monoclinic Ag1 Li2 P1 S1 Se3 (Cm) by r2SCAN → hole effective mass (harmonic mean over directions) 1.007 m₀, maximum phonon frequency at Γ (simulation cell) 506.1 cm⁻¹, mixing energy relative to Li2AgPS4 and Li2AgPSe4 in the I-42m structure 1.474 meV per atom
Sr2SbH (P4/nmm) by WC → hole effective mass (harmonic mean over directions) 0.516 m₀
CsSnCO3F (P-6m2) by EV93 → hole effective mass (harmonic mean over directions) 0.631 m₀
trigonal Cd1 Se2 Te4 Zn5 (P3m1) by r2SCAN → hole effective mass (harmonic mean over directions) 0.273 m₀
tetragonal Cd2 Hg1 S4 Zn1 (P-42m) by GLLB-SC → hole effective mass (harmonic mean over directions) 0.375 m₀
orthorhombic Mg5 S2 Se1 Te2 (Imm2) by MS0 → hole effective mass (harmonic mean over directions) 0.585 m₀, mixing energy relative to Mg5Se3Te2 and Mg5S3Te2 in the Imm2 structure 1.022 meV per atom
CsCoO2 (P4/nmm) by r²SCAN+SOC (remark: not the ground state; doubtful) → hole effective mass (harmonic mean over directions) 1.713 m₀
orthorhombic In2 N3 Sc1 (Immm) by TM → hole effective mass (harmonic mean over directions) 0.445 m₀
monoclinic Cd3 S2 Se4 Zn3 (Cm) by PBEsol → hole effective mass (harmonic mean over directions) 0.258 m₀, Voigt–Reuss–Hill shear modulus 21.26 GPa, Young's modulus (Voigt–Reuss–Hill average) 57.13 GPa, isotropic Poisson ratio (VRH) 0.344, polycrystalline longitudinal sound velocity 4.116 km s⁻¹
triclinic Na2 S1 Sb2 Se1 Te2 (P1) by r2SCAN → hole effective mass (harmonic mean over directions) 0.355 m₀
monoclinic La4 O2 S3 Te1 (Cm) by PBEsol → hole effective mass (harmonic mean over directions) 0.547 m₀, Voigt–Reuss–Hill shear modulus 27.51 GPa, Young's modulus (Voigt–Reuss–Hill average) 73.75 GPa, maximum phonon frequency at Γ (simulation cell) 448.1 cm⁻¹, mixing energy relative to La2OS2 and La2OTe2 in the Ibam structure 43.17 meV per atom, isotropic Poisson ratio (VRH) 0.340
tetragonal Hg3 Mg2 Te5 (I-4m2) by PBEsol (remark: doubtful: the gap is so narrow that the bands may be inverted) → hole effective mass (harmonic mean over directions) 0.090 m₀
trigonal H2 S1 Sc2 Se1 (P-3m1) by r2SCAN → hole effective mass (harmonic mean over directions) 0.187 m₀
cubic CsCdCl3 (Pm-3m) by LDA → hole effective mass (harmonic mean over directions) 0.525 m₀
triclinic Cd3 Mg2 O6 Zn1 (P1) by PBEsol → hole effective mass (harmonic mean over directions) 0.517 m₀, Voigt–Reuss–Hill shear modulus 27.76 GPa, Young's modulus (Voigt–Reuss–Hill average) 77.04 GPa, maximum phonon frequency at Γ (simulation cell) 547.8 cm⁻¹, mixing energy relative to MgZn2O3 and MgCd2O3 in the Cc structure 9.509 meV per atom, isotropic Poisson ratio (VRH) 0.388
Mg4ZnTe5 (I-4m2) by r2SCAN → hole effective mass (harmonic mean over directions) 0.450 m₀